Simulation summary

methylated amorphous SiO2 as a model for SiOCH, with 2.8 Si–CH3 nm⁻² and 1.4 OH nm⁻², pentakis(dimethylamido)tantalum adsorbed on a full inhibitor layer of (dimethylamino)trimethylsilane (bound by SiMe3(NMe2) + H* → SiC3H9* + C2H7N; 0.7 per nm²), cell footprint 1.45 nm² by transition-state theory on rev-vdW-DF2//r2SCAN+rVV10 (remark: not checked against measurements; one patch of a glass that a learned potential made; the slab may have a lower form; with estimated vibrations) → log10(k_des/s⁻¹) for molecular desorption at 150 °C 12.7
substitutional vanadium (V on W) in free-standing 1L 2H-WS2 by dielectric-dependent range-separated hybrid r2SCAN (remark: such values missed their lab check) → ε(0/−) − Ev 1.05 eV, Ec − ε(0/−) 1.88 eV, charge-state transition energy E(0/-1) on the absolute vacuum scale -5.38 eV
pair of neutral Fe and Co atoms in vacuum, lowest-energy state found, with respect to the isolated atoms by scalar-relativistic PBE0 (remark: not checked against measurements) → interaction energy at a separation of 0.6 Å 574.0 eV, interaction energy at a separation of 0.7 Å 312.7 eV, interaction energy at a separation of 0.8 Å 179.2 eV, interaction energy at a separation of 0.9 Å 103.8 eV, interaction energy at a separation of 1 Å 59.77 eV, interaction energy at a separation of 1.1 Å 34.54 eV
monoclinic hafnium oxide in P2_1/c, Mg substitutional on Hf adjacent to a vacant O site, charge -1, spin 1/2, on the O site with 3 Hf at a mean 2.08 Å, about C1 symmetry, nucleus: Hf with 7 O at 2.05 to 2.25 Å, 3.38 Å from the atom with the most spin by HSE06 hybrid DFT (remark: hardly checked against measurements for such a metal; the orbital term is left out, and may be large; the isotropic part lacks core polarization) → ¹⁷⁷Hf Fermi contact hyperfine interaction 20.2 MHz, axial part (A∥ − A_iso)/2 of the ¹⁷⁷Hf hyperfine tensor 0.48 MHz
the gas-phase dissociative electron attachment e⁻ + MeCH=NH → CH2CHNH + H⁻, parent molecule: ethanimine by ωB97M-V//ωB97X-D3(BJ) (remark: not checked against measurements) → reaction threshold energy from thermochemistry at 0 K 3.13 eV
amorphous GaZnO_x (Ga/Zn = 1/2), O atom (bonded to 1 Ga and 2 Zn; 3.47 Å from the defect) at interstitial H (charge -1; as a hydroxyl; nearest metals Zn at 2.5 Å, Zn at 2.7 Å, Zn at 2.8 Å, Ga at 2.9 Å and Ga at 3.0 Å) by r2SCAN meta-GGA (remark: not checked against measurements; a learned potential made the glass; it may ionize in a larger cell; metals trap two of the electrons, and in HSE06 such forms are almost never as stable as charge +1; without the cell's charged background, about 0.2 eV higher per unit of positive charge; with the core hole its sign may differ) → O 1s binding energy shift without final-state effects, relative to the O average in the defect-free film -0.65 eV, change in the atom's initial-state O 1s binding energy on introducing the defect -0.15 eV
CH-covered Mo(111), 1.2 nm² of surface per periodic cell by RPBE//rev-vdW-DF2 (remark: the surface itself rearranges; at best metastable in rev-vdW-DF2; lies above a mixture of thinner and denser layers in rev-vdW-DF2) → E_f per adsorbate at 9.2 nm⁻² (average, referenced to CH4(g) and H2(g)) 1.24 eV
Al3Ni5 in Cmmm, Al self-interstitial, axes labelled so that a is shorter than b by RPBE + transition-state theory with r2SCAN vibrations (remark: the same calculation in r2SCAN missed its lab check on diffusion in compounds; its lowest form is Al on Ni's site plus Ni interstitial; a lower path may exist) → log10 of the defect diffusion coefficient along the a axis in cm²/s at 300 °C -8.7
gas-phase dissociative electron attachment e⁻ + WOCl4(PMe3) → WCl4(PMe3)⁻ + O by B2GP-PLYP-D3(BJ)//ωB97X-D3(BJ) (remark: not checked against measurements) → reaction threshold energy from thermochemistry at 0 K 3.91 eV
low-density amorphous InGaZnO4 (4.75 g/cm³), O atom (bonded to 2 In and 1 Ga; 2.69 Å from the defect) at an O vacancy holding one H (charge -1; as H on metal; the missing O was bonded to 2 In and 1 Ga; nearest metals Ga at 1.6 Å, In at 2.3 Å, Ga at 3.3 Å, In at 3.6 Å and In at 3.7 Å) by LAK on r2SCAN geometries (remark: such values missed their lab check; a learned potential made the glass; metals trap two of the electrons, and in HSE06 such forms are almost never as stable as charge +1) → ¹⁷O NMR quadrupolar coupling parameter C_Q 5.13 MHz
anatase TiO2 supercell of 16 formula units with 1 Ca and 2 Ta substituting for Ti, lowest-energy config. found, stress σ = 0, s.g. P1, ideal anatase axes a ≤ b by DFT-LDA (remark: not checked against measurements; the cell is polar, so this may be a frozen ferroelectric's response; includes local shifts around the defects) → ionic polarisation (point-charge model, formal valences) 1.6 μC cm⁻²
rock salt-type GaN:Ca,Ta (8.33% Ca, 4.17% Ta, relative to all cations), cell and ions relaxed to zero stress, single Ga42Ca4Ta2N48 SQS cell by HSE06 on r2SCAN+rVV10 geometries (remark: not checked against measurements) → VBM relative to wurtzite, aligned at the anions -0.09 eV, ΔEc relative to wurtzite (anion-aligned) -0.66 eV
organosilicate glass (SiCOH) with 25% of its bridges as Si-CH2-Si (Si32C16O48H32 model), reaction Si-C + HF → Si-F + H-C of one molecule with one Si-C bond, a single 1.86 Å bond, picked for its low TS energy, between the attacked Si (bound to 2 O, 2 C) and the leaving C (bound to 2 H, 2 Si, angles to the bond 105°, 106°, 126°) by r2SCAN on r2SCAN+rVV10 geometries (remark: the same calculation in r2SCAN+rVV10 missed its lab check on reaction energies; the glass is a bond-switching model) → energy change on reaction, starting from the free gas and the gas-free glass (negative when favoured) -1.35 eV
amorphous In-Ga-Zn oxide (In:Ga:Zn = 2:1:2), In atom (neighbours O at 2.09, 2.12, 2.13, 2.18, 2.18 and 2.26 Å; nearest metal Ga at 2.89 Å; 6.94 Å from the defect) at an O vacancy holding one H (charge 0; as H on metal; the missing O was bonded to 2 In and 2 Zn; nearest metals Zn at 1.9 Å, In at 2.1 Å, In at 2.3 Å, Zn at 2.4 Å and Ga at 2.7 Å) by r2SCAN meta-GGA (remark: not checked against measurements; a learned potential made the glass; it may ionize in a larger cell; this method's Ga and In couplings were 30 to 70% too small in two measured radicals; the isotropic part lacks core polarization; this form is never the stable one in HSE06) → isotropic hyperfine parameter a for In-115 65.8 MHz, ¹¹⁵In HFCC (smallest-magnitude principal component) 65.3 MHz, A_mid(¹¹⁵In) (hyperfine principal value of intermediate magnitude) 65.4 MHz, ¹¹⁵In HFCC (largest-magnitude principal component) 66.6 MHz
corundum (alumina), Nb substitutional on Al, isotropic average, defect density 1e20 cm-3, -1 charge state, 3 unpaired spins, electron-phonon scattering not included by HSE06 (partly with r2SCAN force constants) + T-matrix and Boltzmann transport (remark: the same calculation in r2SCAN missed its lab check on dopants that give free carriers; the defect's scattering is probably a little low; leaves out scattering by the defect's spin or reorientation) → κ_lat at 300 K with the defect modeled as a pure force-constant perturbation 31.2 W/m-K
gas-phase dissociative electron attachment e⁻ + MgHEt → MgEt + H⁻ by ωB97M-V//ωB97X-D3(BJ) (remark: not checked against measurements) → reaction threshold energy from thermochemistry at 0 K 2.24 eV